Computed values

- HgCdTe2 (I-42d): r²SCAN+rVV10 bulk modulus B_0 43 GPa
- Ca₂Ni₂H₅ (P4/mmm): r2SCAN meta-GGA bulk modulus B_0 89 GPa
- MoO(PO₄) (P4/n): r²SCAN+U+rVV10 bulk modulus B_0 68 GPa
- NaRh₄As₁₂ (Im3̄): r²SCAN+rVV10 bulk modulus B_0 127 GPa